Q: What does r2SCAN give for a Zn atom (neighbours O at 1.87, 1.88 and 1.92 Å; nearest metal In at 3.02 Å; 2.2 Å from the defect) at an O vacancy (charge +2; the missing O was bonded to 1 In, 1 Ga and 1 Zn; nearest metals In at 2.2 Å, Zn at 2.2 Å, Ga at 2.8 Å, Zn at 3.1 Å and In at 3.5 Å) in amorphous InGaZnO4 of low density (5.24 g/cm³) (remark: such values missed their lab check; a learned potential made the glass; includes a lasting rearrangement of the glass)?
A: The ⁶⁷Zn quadrupole coupling constant (C_Q) is 47.3 MHz and the EFG asymmetry parameter η is 0.47.